Computed values

Task: estimate the r2SCAN + spin-orbit coupling result for HgCdOSe (Pca2₁, no. 29) (remark: The undoped crystal's own electrons and holes change the coefficient by 10 μV/K or more up to 10²⁰ per cm³ at 300 K, up to 10²¹ at 600 K and up to 10²¹ at 900 K, and the second set's often at heavier doping and lower temperature too. Those values, of which some even have their sign reversed, hang on the overlap, and on giving electrons and holes the same relaxation time. r2SCAN can close a real gap. HSE06 gives these bands a gap of 0.16 eV).
Answer: intrinsic carrier conc. (T = 300 K) 7.9e+18 per cm³, intrinsic carrier conc. (T = 600 K) 1.9e+19 per cm³ and intrinsic carrier conc. (T = 900 K) 3.5e+19 per cm³

Task: estimate the r2SCAN+rVV10 result for GaTeCl (Pnnm, no. 58) (at 300 kelvin).
Answer: lattice thermal conductivity κ_L 2.2 W m-1 K-1, phonon thermal conductivity of the isotopically pure crystal 2.2 W m-1 K-1, κ_lat (grain size 100 nm) 1.6 W m-1 K-1, lattice contribution to the thermal diffusivity 1.6 mm²/s, isochoric heat capacity Cv 1.37 MJ/(m³ K) and specific-heat-weighted anharmonic phonon linewidth in percent of frequency 1.7

Task: estimate the r2SCAN and HSE06 result for Co(IO₃)₂ (P2₁, no. 4).
Answer: static relative permittivity 7.5

Q: What does HSE06 + spin-orbit coupling give for valence-band holes in ZrI₂ (Pmn2₁, no. 31)?
A: The Seebeck coefficient at 900 K and a carrier concentration of 1e+18 cm⁻³ is -36 μV/K, the Seebeck coefficient at 900 K and a carrier concentration of 1e+19 cm⁻³ is 206 μV/K, the Seebeck coefficient at 900 K and a carrier concentration of 1e+20 cm⁻³ is 318 μV/K and the Seebeck coefficient at 900 K and a carrier concentration of 1e+21 cm⁻³ is 155 μV/K.

Q: What does r²SCAN give for Eu₇Cl₂F₁₂ (P-6, no. 174)?
A: The Eu RMS displacement per axis at 0 K is 0.036 Å, the Cl RMS displacement per axis at 0 K is 0.057 Å and the F RMS displacement per axis at 0 K is 0.064 Å.

Task: estimate the r²SCAN result for Gd₂OSeF₂ (P6₃/m, no. 176) (at 300 kelvin).
Answer: median velocity of phonons carrying heat along the best-conducting direction 1.6 km s⁻¹ and median phonon scattering time for heat-carrying modes in the direction of best heat conduction 8.4 ps

Task: estimate the r2SCAN+rVV10 and r2SCAN result for Sr₂MgBiSb (Cmc2₁, no. 36).
Answer: maximum longitudinal piezoelectric stress coefficient 0.46 C/m², maximum longitudinal piezoelectric coefficient d_33* 20.9 pC/N, maximum shear piezoelectric coefficient d 30.7 pC/N, absolute value of the hydrostatic piezoelectric charge coefficient 5.5 pC/N, piezoelectric voltage constant g_33 maximized over crystal orientation 141 mV m/N and highest electromechanical coupling constant K² (thickness mode) 4.0 %

Q: What does r2SCAN+U give for LiCo2O4 (P2/m) (at 600 K)?
A: The lattice thermal conductivity κ_L of an individual 100 nm crystallite along the a axis is 7.6 W m-1 K-1, the b-axis lattice thermal conductivity of a single 100 nm grain is 10 W m-1 K-1 and the c-axis lattice thermal conductivity of a single 100 nm grain is 1.7 W m-1 K-1.

Task: estimate the r²SCAN result for TiSnO4 (I-4m2) (at 600 K).
Answer: cubic anharmonicity of the forces at classical thermal amplitudes as a percentage of the harmonic term 19, percent of heat-carrying phonon scattering due to four-phonon processes 16 and percentage contribution of tunneling to thermal conductivity 16

Q: What does r2SCAN+U and HSE06 give for Ba₃Fe₃NbSi₂O₁₄ (P321, no. 150)?
A: The highest electromechanical coupling k² in the thickness-shear mode is 5.6 %, the max. e31,f (clamped film) is 0.68 C/m² and the highest figure of merit for piezoelectric energy harvesting is 4.2 GPa.

Q: What does r²SCAN give for the P 2p core level of NiRhP (P4/nmm) (reference: CoP, in space group 62)?
A: The binding energy E_B (E_F = 0) is 129.94 eV, the core-level ΔE_b is 0.44 eV, the core-level shift in the initial-state approximation is 0.16 eV and the final-state relaxation component of ΔBE is 0.28 eV.

Task: estimate the HSE06 + spin-orbit coupling result for CB electrons in LiBa₂GaS₄ (P2₁/m, no. 11).
Answer: Seebeck coefficient at 600 K and a carrier concentration of 1e+18 cm⁻³ -493 μV/K, Seebeck coefficient at 600 K and a carrier concentration of 1e+19 cm⁻³ -298 μV/K and Seebeck coefficient at 600 K and a carrier concentration of 1e+20 cm⁻³ -124 μV/K